Simulation summary

| compound | symmetry | system | method | remark | result |
|---|---|---|---|---|---|
| the reactant complex of the gas-phase ligand exchange Ti(CH3)Cl3 + BH3 → TiHCl3 + BH2CH3 | - | singlet | PW6B95-D3(BJ)//ωB97X-D3(BJ) | not checked against measurements | enthalpy at 298 K relative to the separated reactants -73.0 kJ/mol |
| cyclo[CH2CH2CH2CHCH]* to cyclo[CH2CH2CHCHCH]* + H* over Si-terminated C54-TiSi2(111) | - | - | harmonic transition-state theory on RPBE//rev-vdW-DF2 | - | log10 of the backward rate constant in s⁻¹ (300 °C, per site at unit coverages) 7.1; log10 of the reaction probability per collision from the gas (300 °C) -15.2 |
| WH2Cp2 adsorbed on W(110) | - | - | rev-vdW-DF2 | this method missed its lab check; some starts fell apart, so it may be short-lived | adsorption energy (negative if bound) -5.02 eV; formation energy (against W(s), CH4(g) and H2(g)) 7.15 eV |
| c-In2O3 | - | Cu_In, 8a site, CN = 6 (O), d_avg = 2.18 Å | DD-RSH-CAM | this charge state isn't settled | distance from the Cu atom to its nearest neighbour, O (charge -1) 2.07 Å; displacement of the Cu atom from the lattice site (charge -1) 0.00 Å |
| F-terminated amorphous Al2O3 (7.2 F nm⁻²) | - | surface Al atom (bonded to F and 3 O, and to Cl of the adsorbate; 1.6 Å below the adsorbate-free surface's top heavy atom) beside intact adsorbed AlMe2Cl, adsorbed at an areal density of 0.90/nm² | HSE06 ΔSCF on r2SCAN+rVV10 geometries | its lab check passed, but had no case like this; one small patch, and a learned potential made the glass; the surface is metastable, as it has a lower form; a bond of the surface opens | core-level Al 2p3/2 binding-energy shift (relative to the substrate's own line) 0.59 eV |
| amorphous HfO2 with 6.7 OH per nm² | - | reaction [C6H13S]* + HfCl4 → Cl* + [C6H13S]HfCl3 at a full inhibitor layer of hexanethiol (bound by HexSH + OH* → C6H13S* + H2O; 4.2 per nm²), 1.19 nm² cell | r2SCAN+rVV10 | not checked against measurements; in the adsorbed product the ligand only bridges to the surface; one patch of a glass that a learned potential made; other bonds change too | reaction energy (from the separated reactants to the adsorbed products) -0.51 eV |
| a-SiO2 with CH3 bonded to surface Si at 4.1 groups/nm² | - | C atom (in a molecule with no bond to the surface; bonded to 2 H and 2 C) of intact adsorbed Si(nPr)(OMe)3, adsorbed at an areal density of 0.69/nm² | r2SCAN ΔSCF on r2SCAN+rVV10 geometries | its lab check passed, but had no case like this; one small patch, and a learned potential made the glass | core-level C 1s binding energy (from the vacuum level of the adsorbate-free surface, calibrated to one measured line) 289.59 eV |
| an adatom of Au on free-standing monolayer 1T-PtSe2 | - | - | dielectric-dependent range-separated hybrid r2SCAN | - | most stable charge with Fermi level in mid gap 0.00 e; highest stable charge 1 e; lowest stable charge -1 e |
| Si at the Σ9 (221)[1-10] symmetric tilt grain boundary in fcc Rh | - | occupying Rh lattice sites, 1.15 solutes per nm² | DFT-r2SCAN | - | shortest Si-Rh distance 2.35 Å; Bader charge of the Si solute 0.90 e; expansion normal to the boundary, relative to the clean one -0.05 Å |
| Si(001)-(2×1) surface terminated with hydrogen except at the reaction site | - | band of the antisymmetric Si-H stretch of SiH3 bonded to Ge (2 modes per cell) at the reacting site after the step SiH4(g) → SiH3* + H* (at the two atoms of one dimer (bare Ge and bare Ge)), simulation cell of 2.4 nm² | DFT-PBEsol | the product may have lower forms | harmonic wavenumber (intensity-weighted mean) 2152 cm-1 |
| cleavage of fluorine from surface-bound AlClF, with AlCl and F both staying adsorbed, on Al3Ta(110) terminated by aluminum | - | - | optB88-vdW//rev-vdW-DF2 | the same calculation in rev-vdW-DF2 missed its lab check | activation barrier from the adsorbed reactant 0.67 eV |
| the reaction Ti(CH2)* → Ti* + CH2* on N/Ti-terminated TiN(100) | - | - | harmonic transition-state theory on r2SCAN+rVV10//rev-vdW-DF2 | the same calculation in rev-vdW-DF2 missed its lab check on barriers | log10 of the forward rate constant in s⁻¹ (200 °C) -10.9; log10 of the forward rate constant in s⁻¹ (300 °C) -7.1; log10 of the forward rate constant in s⁻¹ (400 °C) -4.3; log10 of the backward rate constant in s⁻¹ (300 °C, per site at unit coverages) 10.8 |
| amorphous InGaZnO4 (a-InGaZnO4) | - | O atom (of a hydroxyl; neighbours Zn at 2.02 Å (which has 5 O), Zn at 2.08 Å (4 O), In at 2.39 Å (6 O); H at 0.979 Å; 0.98 Å from the defect) at interstitial H (charge +1; as a hydroxyl; nearest metals Zn at 2.4 Å, Zn at 2.5 Å, Zn at 2.5 Å, In at 2.7 Å and Ga at 2.9 Å), spectral broadening 1 eV, measured ZnO peak used as the energy calibration standard | r2SCAN with a full core hole | such values missed their lab check; a learned potential made the glass | onset of the O K-edge absorption (where the cross-section reaches 0.25 Mb) 533.54 eV; centroid of the O K-edge absorption (over 528 to 548 eV) 539.30 eV; peak energy of the O K-edge absorption (1st of 2 peaks) 535.4 eV; peak energy of the O K-edge absorption (2nd of 2 peaks) 537.4 eV |
| ClF3 + F⁻ channel of DEA to gaseous ClF4 | - | - | r2SCAN-D4//ωB97X-D3(BJ) | not checked against measurements | thermochemical threshold energy at 0 K -2.13 eV |
| a-InGaZnO (In:Ga:Zn = 5:1:3) | - | Zn atom (bonded to 4 O; 2.79 Å from the defect) at an O vacancy (charge +2; the missing O was bonded to 2 In and 2 Zn; nearest metals Zn at 2.3 Å, In at 2.6 Å, Zn at 2.8 Å, In at 2.8 Å and Ga at 3.1 Å) | HSE06 on r2SCAN geometries | such values missed their lab check; a learned potential made the glass; includes a lasting rearrangement of the glass | quadrupole coupling C_Q of ⁶⁷Zn 27.5 MHz |
| amorphous In-Ga oxide (In:Ga = 1:1) | - | O atom (bonded to 2 In and 1 Ga; 3.50 Å from the defect) at an O vacancy (charge 0; the missing O was bonded to 3 In; nearest metals In at 1.7 Å, In at 1.9 Å, In at 2.6 Å, Ga at 3.4 Å and Ga at 3.5 Å) | LAK on r2SCAN geometries | such values missed their lab check; a learned potential made the glass | quadrupole coupling C_Q of ¹⁷O 4.01 MHz |
| the reaction Ni(CH2CHCH)* → Ni* + CH2CHCH* on Ni-terminated δ-Ni2Si(100) (axes b < a < c) | - | - | harmonic transition-state theory on r2SCAN+rVV10//rev-vdW-DF2 | the same calculation in rev-vdW-DF2 missed its lab check on barriers; the saddle has no imaginary mode on a rigid slab | log10 of the forward rate constant in s⁻¹ (200 °C) 7.2; log10 of the forward rate constant in s⁻¹ (300 °C) 8.2; log10 of the forward rate constant in s⁻¹ (400 °C) 8.9; log10 of the backward rate constant in s⁻¹ (300 °C, per site at unit coverages) 10.8 |
| P at the Σ5(001) twist GB in fcc Ir | - | occupying Ir lattice sites, 2.71 solutes per nm² | DFT-r2SCAN | the solute changed the boundary's structure | shortest P-Ir distance 2.22 Å; Bader charge of the P solute 0.31 e; expansion normal to the boundary, relative to the clean one -0.04 Å |
| gas-phase reaction CuCp(thf) → CuCp + THF | - | thf: tetrahydrofuran | r2SCAN-D4//PBE0-D3(BJ) | this method missed its lab check | bond dissociation enthalpy at 298 K 127.9 kJ/mol |
| clean (010) face of orthorhombic NiSi (Pnma, shortest axis b) | - | surface Ni atom (bonded to 3 Si, and to N of the adsorbate; level with the adsorbate-free surface's top heavy atom) beside reacted NO (split into N (on Ni and Si) and O (on Si)), adsorbed at an areal density of 0.89/nm² | PBEsol ΔSCF on r2SCAN+rVV10 geometries | its lab check passed, but had no case like this; the thin slab distorts; the surface is metastable, as it has a lower form; other products may be lower | core-level Ni 2p3/2 binding-energy shift (relative to the substrate's own line) -1.06 eV |
| 2H-WSe2 | P63/mmc | Pt on W's site | r2SCAN+rVV10 with HSE06 band edges | - | highest stable charge 1 e |
| wurtzite AlN | P63mc | Ge on Al's site next to interstitial N, charge 0, atom: Ge with 4 N at 1.75 to 1.89 Å, part of the defect | HSE06 ΔSCF on r2SCAN geometries | such values missed their lab check | core-level Ge 2p binding-energy shift (relative to Ge on Al's site at charge +1) -1.01 eV |
| (001)-oriented polar orthorhombic Hf0.5Zr0.5O2 (space group Pca2_1) between short-circuited tantalum-terminated TaN(111) electrodes | - | 8 cation planes thick, ordered alloy, rock-salt TaN strained to fit the film, abrupt single-domain model, polarization counted from cubic fluorite, polarized from bottom to top, with one O moved from the film's outermost layer into the electrode at the bottom interface, one per 79 Å², neutral cell | LDA on r2SCAN+rVV10 geometries | not checked against measurements; an electrode reconstructed; the defect is spread over several sites; an unfinished lab check has two electrodes in the wrong order | energy to move that O into the electrode 0.57 eV |
| β-Si3N4(0001) surface terminated with 6.0 OH nm⁻² and 6.0 NH nm⁻² | - | reaction O-H* + Mo(NtBu)2(NMe2)2 → O-Mo(NtBu)2(NMe2)* + HNMe2 (Mo(NtBu)2(NMe2)2 = bis(tert-butylimido)bis(dimethylamido)molybdenum), surface cell area 1.50 nm², p = 10 Pa | transition-state theory on r2SCAN+rVV10 | this method missed its lab check on sticking probabilities; a lower path may exist; the saddle may be that of another motion; the slab has a lower form | Arrhenius activation energy of the reaction from the adsorbed state (250 °C) 0.14 eV; log10 of the prefactor of the reaction from the adsorbed state in s⁻¹ (250 °C) 11.8; log10 of the rate constant of the reaction from the adsorbed state in s⁻¹ (250 °C) 10.5; log10 of the reverse rate constant in s⁻¹ (250 °C) 8.0; log10 of the reaction probability per collision (250 °C) -0.3 |
| gaseous Mg(NHMe)2 | - | name: bis(methylamido)magnesium | ωB97M-V without VV10//ωB97X-D3(BJ) | - | dipole moment 0.45 D |
| gaseous SiH2FBr | - | name: bromofluorosilane | CCSD(T)//ωB97X-D3(BJ) | - | vertical ionization energy 11.29 eV; adiabatic ionization energy 10.88 eV |
| SiH3(NEt2) adsorbed on bare NiAl(110) | - | molecularly adsorbed at 1.08 per nm² | rev-vdW-DF2 | the same calculation in r2SCAN+rVV10 missed its lab check | adsorption energy (negative if bound) -1.68 eV |
| OH⁺ + AsO2 + 2e⁻ fragmentation channel of gas-phase AsO2(OH) under electron impact | - | - | CCSD(T)//ωB97X-D3(BJ) | not checked against measurements | thermochemical threshold energy at 0 K 16.20 eV |
| CO⁺ + RhCl + 2e⁻ fragmentation channel of gas-phase RhCl(CO) under electron impact | - | - | CCSD(T)//ωB97X-D3(BJ) | not checked against measurements; a ground state's spin is unsure | thermochemical threshold energy at 0 K 15.95 eV |
| polar orthorhombic (Pca21) ZrO2 with Y on 12.5% of the cation sites, Ti on 6.25% of the cation sites and compensating vacancies on 3.12% of the O sites | - | stress-free, one quasi-random Zr26Y4Ti2O62 cell, single domain, axis 1 the long one and 3 along the polarization as counted from fluorite | DFT (LDA) | not checked against measurements; the polar phase is strongly distorted | piezoelectric constant e33 -0.53 C/m²; piezoelectric constant e31 0.18 C/m²; piezoelectric constant e32 -0.47 C/m²; piezoelectric constant e15 0.13 C/m²; piezoelectric constant e24 0.90 C/m² |
| layered hexagonal Al0.75Sc0.25N alloyed with Ga (16.7% of the cation sublattice), flat layers imposed | - | in-plane lattice fixed to that of wurtzite (0001) at -1% biaxial strain, one Al28Sc12Ga8N48 special quasirandom structure | HSE06 on r2SCAN+rVV10 geometries | this method missed its lab check | theoretical band gap (counting any defect levels) 3.1 eV |
| 4H-SiC | - | Pt_Si, energetically preferred configuration in each charge state | DD-r2SCAN | the spin is unsure; not checked against measurements | transition level above valence band (0/-1) 1.87 eV; pressure coefficient of the transition level's height above the valence band (0/-1) 6 meV/GPa; pressure coefficient of the transition level's depth below the conduction band (0/-1) -3 meV/GPa |